DFT results

According to DFT-HSE06, In on Hf's site next to Sr on Hf's site in monoclinic HfO2 [P21/c] (remark: the host may rearrange around In_Hf–Sr_Hf(-1)) has a metastable transition level above valence band (-1/-2) of 1.70 eV and a metastable transition level below conduction band (-1/-2) of 3.99 eV.
At the DFT-HSE06 level, the Ca_Zr–Sr_Zr pair in baddeleyite (zirconia) (remark: the host may rearrange around Ca_Zr–Sr_Zr(-2)) shows a metastable transition level above valence band (-1/-2) of 1.08 eV, a metastable transition level below conduction band (-1/-2) of 4.13 eV, a metastable transition level above valence band (-2/-3) of 2.44 eV and a metastable transition level below conduction band (-2/-3) of 2.76 eV.